DFT results

## defect chalcopyrite cadmium indium telluride in No. 82, carriers: holes
HSE06 with spin-orbit coupling where it matters, averaged at 300 K, over all directions results
HSE06 mean hole effective mass mh*: 0.52 mₑ

## ZnLuPO in No. 166
r²SCAN's bands fitted to HSE06's (with spin-orbit coupling) results
HSE06+SOC band gap of the bands used: 1.77 eV

## Mg2SnS4 in Pnma
Boltzmann equation in r²SCAN results
coherence fraction κC/(κP + κC) at 300 K from r2SCAN BTE calculations: 10.58 %
lattice thermal conductivity anisotropy ratio κ_max/κ_min at 300 K (BTE, r2SCAN): 1.83
smallest eigenvalue of the κL tensor at 300 K (r2SCAN-BTE): 1.92 W/mK
⟨Γ/ω⟩ (phonon BTE, r2SCAN, 300 K): 2.22 %
r2SCAN direction-averaged lattice thermal conductivity κL at 300 K: 2.76 W/mK

## GaZn2O2N in No. 186
HSE06 with spin-orbit coupling where it matters, at 300 K results
n-type DOS effective mass md* at the HSE06 level: 0.23 mₑ

## CuZn2InSe4 in I-42m
a photodiode's simulation (drift-diffusion, with HSE06's gap and carriers and r²SCAN's spectrum) results
remark: for evenly absorbed light, since the calculation absorbs none
photodiode cut-off frequency: 4.99 GHz
saturation photocurrent per unit area: 788.8 A/cm²

## Bi3In4As in No. 215
r²SCAN+rVV10 results
heat of formation: -0.09 eV per atom

## Li3Bi5(PO4)6 in P1
BSE on r²SCAN results
linear dichroism in P K-edge XAS: 0.81 Mb
energy of the first P K-edge peak below the conduction band minimum (BSE): 0.9 eV

## SnGa3Ba2 in No. 25, (111) facet
r2SCAN meta-GGA results
surface energy: 0.63 J/m^2